First-principles data

r²SCAN predicts that monoclinic SnF2 has an electron DOS effective mass of 1.2 mₑ, a conduction-band effective DOS at 300 K of 3.2e+19 cm⁻³, an E_CB2 − E_CB1 of 0.35 eV, a mh of 1.2 mₑ, a density of states effective mass of holes of 1.5 mₑ and a NV (300 K) of 4.8e+19 cm⁻³.
r2SCAN+U predicts that Na3Mg2CoO6 (space group C2/m) has an electron DOS effective mass of 5.1 mₑ, a conduction-band effective DOS at 300 K of 2.9e+20 cm⁻³, an energy offset of the next same-spin conduction band of 0.29 eV, a mh of 5.3 mₑ, a density of states effective mass of holes of 8.7 mₑ and a NV (300 K) of 6.4e+20 cm⁻³.
r2SCAN+U predicts that UCs2I2Br4 (space group I4/mmm, no. 139) has an electron DOS effective mass of 18 mₑ, a conduction-band effective DOS at 300 K of 1.9e+21 cm⁻³, an energy offset of the next same-spin conduction band of 0.30 eV, an exchange splitting between the conduction band minima of the two spin channels of 1.00 eV, a mh of 11 mₑ and a density of states effective mass of holes of 8.7 mₑ.
r2SCAN+U gives MnCoMg30O32 (space group P4/mmm, no. 123) an electron DOS effective mass of 11 mₑ, a conduction-band effective DOS at 300 K of 9.8e+20 cm⁻³, an energy offset of the next same-spin conduction band of 1.01 eV, an exchange splitting between the conduction band minima of the two spin channels of 1.08 eV, a mh of 4.8 mₑ and a density of states effective mass of holes of 5.0 mₑ.
r2SCAN+rVV10 predicts that ZnH2F14As2 (space group P-1, no. 2) has an electron DOS effective mass of 0.81 mₑ, a conduction-band effective DOS at 300 K of 1.8e+19 cm⁻³, an E_CB2 − E_CB1 of 1.25 eV, a mh of 10 mₑ, a density of states effective mass of holes of 11 mₑ and a NV (300 K) of 9.4e+20 cm⁻³.
r²SCAN predicts that Ce3NaS6 (space group Cmc21, no. 36) has an electron DOS effective mass of 22 mₑ, a conduction-band effective DOS at 300 K of 2.7e+21 cm⁻³, an energy offset of the next same-spin conduction band of 0.16 eV, a density of states effective mass of holes of 25 mₑ, a NV (300 K) of 3.1e+21 cm⁻³ and an energy separation to the next valence band of the same spin of 0.70 eV.
r²SCAN predicts that Bi2YO4I (space group P4/mmm, no. 123) has an electron DOS effective mass of 0.26 mₑ, a conduction-band effective DOS at 300 K of 3.2e+18 cm⁻³, an E_CB2 − E_CB1 of 1.71 eV, a mh of 0.76 mₑ, a density of states effective mass of holes of 3.3 mₑ and a NV (300 K) of 1.5e+20 cm⁻³.
r²SCAN gives Pb2Ag2RbF7 (space group Immm, no. 71) an electron DOS effective mass of 0.52 mₑ, a conduction-band effective DOS at 300 K of 9.5e+18 cm⁻³, an E_CB2 − E_CB1 of 3.34 eV, a mh of 1.5 mₑ, a density of states effective mass of holes of 5.0 mₑ and a NV (300 K) of 2.8e+20 cm⁻³.
r²SCAN predicts that ZnCu2F8 (space group P4/mcc, no. 124) has an electron DOS effective mass of 4.9 mₑ, a conduction-band effective DOS at 300 K of 2.7e+20 cm⁻³, an E_CB2 − E_CB1 of 0.00 eV, a mh of 5.8 mₑ, a density of states effective mass of holes of 5.6 mₑ and a NV (300 K) of 3.3e+20 cm⁻³.
r2SCAN+U predicts that MnSnP2O8 (space group P21/m, no. 11) has an electron DOS effective mass of 0.64 mₑ, a conduction-band effective DOS at 300 K of 1.3e+19 cm⁻³, an energy offset of the next same-spin conduction band of 1.01 eV, a density of states effective mass of holes of 19 mₑ, a NV (300 K) of 2.1e+21 cm⁻³ and an energy separation to the next valence band of the same spin of 0.14 eV.
r²SCAN predicts that Cs2Sb3O13P3 (space group P-1, no. 2) has an electron DOS effective mass of 5.1 mₑ, a conduction-band effective DOS at 300 K of 2.9e+20 cm⁻³, an E_CB2 − E_CB1 of 0.01 eV, a mh of 7.7 mₑ, a density of states effective mass of holes of 6.2 mₑ and a NV (300 K) of 3.9e+20 cm⁻³.
r2SCAN+rVV10 predicts that C10H9CuN3O6PV (space group P-1, no. 2) has an electron DOS effective mass of 6.6 mₑ, a conduction-band effective DOS at 300 K of 4.3e+20 cm⁻³, an energy offset of the next same-spin conduction band of 0.00 eV, an exchange splitting between the conduction band minima of the two spin channels of 1.02 eV, a mh of 8.3 mₑ and a density of states effective mass of holes of 4.3 mₑ.
r²SCAN predicts that CsPbGaF6 (space group P312) has an electron DOS effective mass of 1.1 mₑ, a conduction-band effective DOS at 300 K of 3.1e+19 cm⁻³, an E_CB2 − E_CB1 of 2.18 eV, a mh of 6.7 mₑ, a density of states effective mass of holes of 13 mₑ and a NV (300 K) of 1.1e+21 cm⁻³.
r2SCAN+rVV10 predicts that HgFrPo (space group Immm, no. 71) has an electron DOS effective mass of 0.57 mₑ, a conduction-band effective DOS at 300 K of 1.1e+19 cm⁻³, an E_CB2 − E_CB1 of 1.32 eV, a mh of 0.17 mₑ, a density of states effective mass of holes of 1.2 mₑ and a NV (300 K) of 3.5e+19 cm⁻³.
r2SCAN+rVV10 predicts that C9H21AuBr5P (space group Cc, no. 9) has an electron DOS effective mass of 9.4 mₑ, a conduction-band effective DOS at 300 K of 7.3e+20 cm⁻³, an E_CB2 − E_CB1 of 0.00 eV, a mh of 12 mₑ, a density of states effective mass of holes of 8.0 mₑ and a NV (300 K) of 5.7e+20 cm⁻³.
r2SCAN+rVV10 predicts that C30H40N2O2S4 (space group P-1, no. 2) has an electron DOS effective mass of 3.9 mₑ, a conduction-band effective DOS at 300 K of 1.9e+20 cm⁻³, an E_CB2 − E_CB1 of 1.24 eV, a mh of 6.9 mₑ, a density of states effective mass of holes of 8.7 mₑ and a NV (300 K) of 6.5e+20 cm⁻³.
r2SCAN+rVV10 gives K2Ca2USe6 (space group C2/m) an electron DOS effective mass of 31 mₑ, a conduction-band effective DOS at 300 K of 4.4e+21 cm⁻³, an E_CB2 − E_CB1 of 0.27 eV, a mh of 2.7 mₑ, a density of states effective mass of holes of 3.3 mₑ and a NV (300 K) of 1.5e+20 cm⁻³.
r2SCAN+rVV10 predicts that SrBa2Sb2 (space group P21/c, no. 14) has an electron DOS effective mass of 1.3 mₑ, a conduction-band effective DOS at 300 K of 3.8e+19 cm⁻³, an E_CB2 − E_CB1 of 0.00 eV, a mh of 1.9 mₑ, a density of states effective mass of holes of 2.2 mₑ and a NV (300 K) of 8.4e+19 cm⁻³.
r2SCAN+rVV10 predicts that PuNaRb2Cl6 (space group P21/c, no. 14) has an electron DOS effective mass of 21 mₑ, a conduction-band effective DOS at 300 K of 2.4e+21 cm⁻³, an energy offset of the next same-spin conduction band of 0.00 eV, an exchange splitting between the conduction band minima of the two spin channels of 1.64 eV, a density of states effective mass of holes of 25 mₑ and a NV (300 K) of 3.1e+21 cm⁻³.
r2SCAN+rVV10 gives CuCeBaSeS2 (space group Cmcm, no. 63) an electron DOS effective mass of 0.83 mₑ, a conduction-band effective DOS at 300 K of 1.9e+19 cm⁻³, an energy offset of the next same-spin conduction band of 0.31 eV, a density of states effective mass of holes of 32 mₑ, a NV (300 K) of 4.5e+21 cm⁻³ and an energy separation to the next valence band of the same spin of 0.00 eV.
r²SCAN predicts that CsLaSe2O6 (space group C2/c, no. 15) has an electron DOS effective mass of 5.9 mₑ, a conduction-band effective DOS at 300 K of 3.6e+20 cm⁻³, an E_CB2 − E_CB1 of 0.12 eV, a mh of 4.3 mₑ, a density of states effective mass of holes of 5.4 mₑ and a NV (300 K) of 3.2e+20 cm⁻³.
r2SCAN+rVV10 predicts that UCeTl2S4 (space group P2/m, no. 10) has an electron DOS effective mass of 3.5 mₑ, a conduction-band effective DOS at 300 K of 1.6e+20 cm⁻³, an energy offset of the next same-spin conduction band of 0.01 eV, a mh of 7.7 mₑ, a density of states effective mass of holes of 10 mₑ and a NV (300 K) of 8e+20 cm⁻³.
r2SCAN+rVV10 predicts that C16H19BrO3S (space group P-1, no. 2) has an electron DOS effective mass of 3.4 mₑ, a conduction-band effective DOS at 300 K of 1.6e+20 cm⁻³, an E_CB2 − E_CB1 of 0.16 eV, a mh of 3.5 mₑ, a density of states effective mass of holes of 5.4 mₑ and a NV (300 K) of 3.1e+20 cm⁻³.
r²SCAN gives HfBa4N4 (space group P-1, no. 2) an electron DOS effective mass of 1.3 mₑ, a conduction-band effective DOS at 300 K of 3.9e+19 cm⁻³, an E_CB2 − E_CB1 of 0.32 eV, a mh of 1.3 mₑ, a density of states effective mass of holes of 1.4 mₑ and a NV (300 K) of 4.2e+19 cm⁻³.